Calculated properties

We ran RPBE on rescaled r2SCAN geometries on cleavage fracture on a (100) plane decorated with W_Mo substitutional defects in molybdenum (No. 229) (Γ_W = 2.52 nm⁻² (1 per 4 primitive 2D cells), cell charge q = 0, cleaved between atomic planes spaced by 1.58 Å) (remark: the same calculation in r2SCAN missed its lab check; may be of another magnetic state) and found that its E_seg per W atom (bulk → relaxed cleavage surface, negative values weaken cohesion) is 0.41 eV and its relative shift of the relaxed separation work from the pure-crystal value is 2.7 %.